{"compound": "reaction Me-amd* → CH3NC(CH3)NCH2* + H* on Al/Rh-terminated RhAl(110)", "system": "Me-amd: N,N'-dimethylacetamidinate", "method": "rev-vdW-DF2", "remark": "not checked against measurements", "ΔE of reaction with adsorbates at infinite separation [eV]": -0.12}
{"compound": "bare Ru(0001)", "system": "reaction C4H9S* + H2O → BuSH + OH* at a full inhibitor layer of butanethiol (bound by BuSH → C4H9S* + ½ H2; 5.7 per nm²), 1.57 nm² cell", "method": "optB88-vdW//r2SCAN+rVV10", "remark": "r2SCAN+rVV10 missed its lab check on layers' densities and losses", "reaction energy to the adsorbed products, relative to the separated reactants [eV]": 0.89, "ΔE_rxn (separated reactants → separated products) [eV]": 2.19, "E(separated products) − E(separated reactants), with the surface annealed [eV]": 1.52, "desorption energy of the gaseous by-product [eV]": 1.30}
{"compound": "CH₃C(CH₂)NC(CH₃)NC(CH₂)CH₃(ads) → CH₃C(CH₂)NC(CH₃)NCCH₃(ads) + CH₂(ads) on δ-Ni₂Si(100) with Ni termination, axes b < a < c", "method": "r2SCAN+rVV10//rev-vdW-DF2", "remark": "not checked against measurements", "ΔE of reaction with adsorbates at infinite separation [eV]": 1.19}
{"compound": "surface reaction AlHBr_ads → AlH_ads + Br_ads on Al₃Sc(111), Al/Sc termination", "method": "r2SCAN+rVV10//rev-vdW-DF2", "remark": "this method puts whole depositions too far uphill", "ΔE of reaction with adsorbates at infinite separation [eV]": -0.08}
{"compound": "Rh(211) surface reaction Rh(acac)3* → Rh(CH₃C(O)CHC(CH₂)O)(acac)2* + H*", "system": "acac: acetylacetonate", "method": "r2SCAN+rVV10//rev-vdW-DF2", "remark": "this method puts whole depositions too far uphill; the slab's lower magnetic state isn't used", "ΔE of reaction with adsorbates at infinite separation [eV]": -2.12}
{"compound": "vitreous Zn₂SiO₄", "system": "reaction Si-O + H2O → Si-OH + H-O of one molecule with one Si-O bond, minimum over the sampled bonds of this type", "method": "r2SCAN on r2SCAN+rVV10 geometries", "remark": "the same calculation in r2SCAN+rVV10 missed its lab check on reaction energies; a learned potential made the glass; the search is unsure in glasses with a metal", "energy change on reaction, starting from the free gas and the gas-free glass (negative when favoured) [eV]": -1.83}
{"compound": "amorphous HfO2 with 6.7 OH per nm²", "system": "reaction O-H* + HfCp(NMe2)3 → O-Hf(C5H5)(NMe2)2* + HNMe2 (HfCp(NMe2)3 = (cyclopentadienyl)tris(dimethylamido)hafnium) at a full inhibitor layer of 1,3-dimethylimidazol-2-ylidene (bound by IMe + H* → C5H9N2*; 0.8 per nm²), 1.19 nm² cell", "method": "rev-vdW-DF2//r2SCAN+rVV10", "remark": "not checked against measurements; one patch of a glass that a learned potential made", "reaction energy to the adsorbed products, relative to the separated reactants [eV]": -2.11, "ΔE_rxn (separated reactants → separated products) [eV]": -1.50}
{"compound": "clean Cu(111)", "system": "reaction [C2H2O2]H* + RuO4 → [C2H2O2]ORuO2(OH)* at a full inhibitor layer of acetic acid (bound by AcOH → C2H3O2* + ½ H2; 6.7 per nm²), 1.48 nm² surface unit cell", "method": "optB88-vdW//r2SCAN+rVV10", "remark": "not checked against measurements", "reaction energy to the adsorbed products, relative to the separated reactants [eV]": -0.86}